Calculated properties

ferric arsenate (space group Imma)
functional: r²SCAN+U
iron phonon band centre: 244 cm^-1
arsenic phonon band centre: 324 cm^-1
oxygen phonon band centre: 467 cm^-1

K3 O9 U2 Zr1 (space group P3m1)
functional: r²SCAN+U
potassium phonon band centre: 131 cm^-1
uranium phonon band centre: 169 cm^-1
zirconium phonon band centre: 218 cm^-1
oxygen phonon band centre: 332 cm^-1

ThAg2P2 (space group P-3m1)
functional: r2SCAN
thorium phonon band centre: 97 cm^-1
silver phonon band centre: 82 cm^-1
phosphorus phonon band centre: 255 cm^-1

Ag1 Mg1 O4 P1 (space group I-4)
functional: r2SCAN
silver phonon band centre: 77 cm^-1
magnesium phonon band centre: 353 cm^-1
phosphorus phonon band centre: 632 cm^-1
oxygen phonon band centre: 501 cm^-1

Ba2 H6 Os1 (space group Fm-3m)
functional: r2SCAN
barium phonon band centre: 92 cm^-1
osmium phonon band centre: 118 cm^-1
hydrogen phonon band centre: 1040 cm^-1

Ag1 Ba1 Er1 S3 (space group C2/m)
functional: r2SCAN
silver phonon band centre: 59 cm^-1
barium phonon band centre: 94 cm^-1
erbium phonon band centre: 99 cm^-1
sulfur phonon band centre: 217 cm^-1

MgZrTeO6 (space group P-31c)
functional: r2SCAN
magnesium phonon band centre: 232 cm^-1
zirconium phonon band centre: 210 cm^-1
tellurium phonon band centre: 254 cm^-1
oxygen phonon band centre: 463 cm^-1

C18 Mn13 Y10 (space group I-43m)
functional: r2SCAN
centroid of the phonon DOS: 365 cm^-1
Debye temp. (from avg. phonon frequency): 699 K
largest phonon band gap: 464 cm^-1
zero-point energy: 67.8 meV/atom
specific heat at constant volume at 298 K: 0.429 J g⁻¹ K⁻¹

Ag3 Au1 Se2 (space group I4_132)
functional: r2SCAN
silver phonon band centre: 71 cm^-1
gold phonon band centre: 72 cm^-1
selenium phonon band centre: 130 cm^-1

In4Sb3As (space group P-43m)
functional: r²SCAN+rVV10
centroid of the phonon DOS: 124 cm^-1
Debye temp. (from avg. phonon frequency): 238 K
largest phonon band gap: 11 cm^-1
zero-point energy: 23.1 meV/atom
specific heat at constant volume at 298 K: 0.214 J g⁻¹ K⁻¹

Cs3 F7 Mn1 (space group P4/mbm)
functional: r²SCAN+U
cesium phonon band centre: 61 cm^-1
manganese phonon band centre: 383 cm^-1
fluorine phonon band centre: 272 cm^-1

Ni3 O4 (space group Cmmm)
functional: r²SCAN+U
nickel phonon band centre: 281 cm^-1
oxygen phonon band centre: 485 cm^-1

Ag3 Se4 Ta1 (space group P-43m)
functional: r²SCAN+rVV10
silver phonon band centre: 90 cm^-1
tantalum phonon band centre: 148 cm^-1
selenium phonon band centre: 160 cm^-1

Al1 Sb1 Se4 (space group C2/m)
functional: r²SCAN+rVV10
aluminum phonon band centre: 246 cm^-1
antimony phonon band centre: 138 cm^-1
selenium phonon band centre: 138 cm^-1

Fe2 Mg1 O6 Sn1 (space group R3)
functional: r²SCAN+U
magnesium phonon band centre: 318 cm^-1
iron phonon band centre: 252 cm^-1
tin phonon band centre: 209 cm^-1
oxygen phonon band centre: 449 cm^-1

Cd1 Ga1 N1 O1 (space group Pca2_1)
functional: r2SCAN
cadmium phonon band centre: 124 cm^-1
gallium phonon band centre: 238 cm^-1
oxygen phonon band centre: 404 cm^-1
nitrogen phonon band centre: 578 cm^-1

moganite-type AlPO4 (space group P2/c)
functional: r2SCAN
aluminum phonon band centre: 485 cm^-1
phosphorus phonon band centre: 666 cm^-1
oxygen phonon band centre: 540 cm^-1

ordered Sn0.125Ge0.875 (space group P-43m)
functional: r2SCAN
tin phonon band centre: 142 cm^-1
germanium phonon band centre: 183 cm^-1

Se4 Sn1 Sr3 (space group Pmm2)
functional: r²SCAN+rVV10
strontium phonon band centre: 117 cm^-1
tin phonon band centre: 78 cm^-1
selenium phonon band centre: 117 cm^-1

Mg2 O7 Te2 (space group Cm)
functional: r2SCAN
magnesium phonon band centre: 318 cm^-1
tellurium phonon band centre: 216 cm^-1
oxygen phonon band centre: 447 cm^-1

Ba2ZnSb2 (space group Cmc21)
functional: r²SCAN+rVV10
barium phonon band centre: 84 cm^-1
zinc phonon band centre: 102 cm^-1
antimony phonon band centre: 100 cm^-1

Mg2 Mn1 O8 P2 (space group P2_1/c)
functional: r²SCAN+U
magnesium phonon band centre: 339 cm^-1
manganese phonon band centre: 188 cm^-1
phosphorus phonon band centre: 651 cm^-1
oxygen phonon band centre: 515 cm^-1

rhombohedral neodymium aluminate
functional: r2SCAN
neodymium phonon band centre: 137 cm^-1
aluminum phonon band centre: 438 cm^-1
oxygen phonon band centre: 453 cm^-1

Fe6 Ge6 Zr1 (space group P6/mmm)
functional: r2SCAN
centroid of the phonon DOS: 192 cm^-1
Debye temp. (from avg. phonon frequency): 369 K
largest phonon band gap: 0 cm^-1
zero-point energy: 35.7 meV/atom
specific heat at constant volume at 298 K: 0.348 J g⁻¹ K⁻¹